PBE predicts that t-HfO$_{2}$ has a ρ of 10.22 g cm⁻³, an energy relative to competing phases of 58 meV per atom and an energy of cohesion of 7.63 eV atom⁻¹. In the lab, HfO2 (phase not stated) shows a density of 10 g/cm³ and a cohesive energy of 7.815 eV per atom (heats of formation).

r²SCAN predicts that Na$_{3}$MgNbO$_{5}$ in P2/c, #13 has a ρ of 3.90 g cm⁻³, an energy relative to competing phases of 30 meV per atom and an energy of cohesion of 5.07 eV atom⁻¹.